First-principles data

SiI$_{2}$OCH(CH$_{3}$)$_{2}$* dissociation into CH$_{3}$CH(CH$_{3}$)O* and SiI$_{2}$* on the Si/Ti-terminated Ti$_{5}$Si$_{3}$(0001) surface / rev-vdW-DF2 (remark: the saddle has no imaginary mode on a rigid slab) / O-Si distance in the transition state (breaking bond): 3.06 Å / net Bader charge on the adsorbate in the transition state: -1.46 e / zero-point correction to the forward barrier: -0.04 eV